Computed values

## SiO$_2$(101) (α-cristobalite, 4.9 single silanols/nm²), band of the bend of OH bonded to Si (mixed with the motion of the slab's own bonds; the higher in wavenumber of 2 such; 3 modes per cell) at the reacting site before the step Mo(CO)6 → Mo(CO)5* + CO, cell area 1.6 nm²
r²SCAN+rVV10 results
remark: not checked against measurements
infrared intensity (per cell, field normal to the surface): 49 km/mol

## Ni$_2$Al$_3$ in No. 164, aluminum-on-nickel-site plus nickel monovacancy pair
RPBE + transition-state theory with r²SCAN vibrations results
remark: the same calculation in r2SCAN missed its lab check on diffusion in compounds; a lower path may exist
log10 of the defect's own diffusion coefficient in cm²/s at 300 °C (in the basal plane): -20.0

## rutile TiO2 in P42/mnm, Cu on Ti's site, charge 0, spin 3/2, about C1 symmetry, nucleus: O with 3 Ti at 1.93 to 2.03 Å, 4.58 Å from the atom with the most spin, mean of 2 alike
DFT-HSE06 results
remark: a lower, rearranged state exists
isotropic ¹⁷O hyperfine coupling a: -1.32 MHz
axial ¹⁷O hyperfine coupling b (A∥ = a + 2b): -1.38 MHz
quadrupole coupling eQVzz/h of ¹⁷O: 1.70 MHz
field-gradient asymmetry η: 0.73
net spin on the atom (in its Voronoi cell): 0.021 electrons
net s spin on the atom (in its PAW sphere): 0.001 electrons

## monoclinic HfO2 in P21/c, interstitial Hf, charge +1, spin 1/2, about C1 symmetry, nucleus: Hf with 7 O at 2.11 to 2.26 Å and 1 Hf at 2.72 Å, 2.72 Å from the atom with the most spin
r²SCAN on HSE06 geometries results
remark: hardly checked against measurements for such a metal; the orbital term is left out, and may be large; the isotropic part lacks core polarization
isotropic ¹⁷⁷Hf hyperfine coupling a: 81.6 MHz
axial ¹⁷⁷Hf hyperfine coupling b (A∥ = a + 2b): 11.5 MHz

## vacuum-separated ZrO$_2$ (001) slab containing 6 cation layers and constructed from the monoclinic structure (space group P21/c), oxygen replaced with nitrogen on both faces, 1 × (3 out, 2 in) per face per 27 Å² cell
r²SCAN+rVV10 results
remark: the same calculation in HSE06 missed its lab check; the k-mesh can miss a band edge
ionisation energy (from the bulk band edge, mean of both faces): 7.90 eV

## initially bare Ge(100), with buckled dimers (p(2×2)), after adsorbing 7.8 Br per nm², reaction 1/2 Br2(g) → Br(surface), 1.28 nm² cell
rev-vdW-DF2//r²SCAN+rVV10 results
remark: r2SCAN+rVV10 missed its lab check on metals; a rebuilt layer, which a real surface needn't reach
mean reaction energy (from zero up to this coverage): -1.48 eV
mean reaction energy (from 6.2 per nm² up to this coverage): -0.56 eV

## gaseous n-C3F7OCH3, name: heptafluoropropyl methyl ether
binary-encounter-Bethe (BEB) theory on Hartree-Fock orbitals with an ωB97M-V threshold results
remark: not checked against measurements
total electron-impact ionization cross section at 200 eV: 12.9 Å²
total electron-impact ionization cross section at 500 eV: 8.65 Å²
total electron-impact ionization cross section at 1000 eV: 5.54 Å²

## clean W(110) surface, surface W atom (bonded to 10 W, and to O and C of the adsorbate; 0.1 Å above the adsorbate-free surface's top heavy atom; one of 2 alike) beside reacted Mo(CO)6 (split into C5MoO5 (on W) and CO (on W)), θ = 0.88 nm⁻²
RPBE ΔSCF on r²SCAN+rVV10 geometries results
remark: its lab check passed, but had no case like this; other products may be lower
core-level W 4f7/2 binding energy (from the Fermi level, calibrated to one measured line): 31.56 eV
core-level W 4f7/2 binding-energy shift (relative to the substrate's own line): 0.17 eV

## N on O's site in amorphous InGaZnO4, at an O site originally bonded to Ga at 1.92 Å, Zn at 1.94 Å, Zn at 1.99 Å, Zn at 2.06 Å
DFT-r2SCAN results
remark: a learned potential made the glass; not checked against measurements, and a related check on crystals missed; the RPA puts such levels lower in energy; one site in one model
transition level below conduction band (+1/-1): 1.04 eV

## gas-phase dissociation CF3CH2CHF2⁻ (rearranged) → CHF2CH2CF2⁻ + F, parent molecule: 1,1,1,3,3-pentafluoropropane
ωB97M-V//ωB97X-D3(BJ) results
remark: not checked against measurements; the ion is at best metastable
dissociation energy at 0 K: 3.69 eV

## O_S/V_S complex (vacancy on the opposite side of the layer) in free-standing monolayer 2H-MoS$_2$
dielectric-dependent range-separated hybrid r²SCAN results
most stable charge with Fermi level in mid gap: 0.00 e
highest stable charge: 1 e
lowest stable charge: -1 e

## the gas-phase dissociation SeO2Br2⁺ → SeOBr2 + O⁺
ωB97M-V//ωB97X-D3(BJ) results
remark: not checked against measurements; the ion is at best metastable
dissociation energy at 0 K: 4.98 eV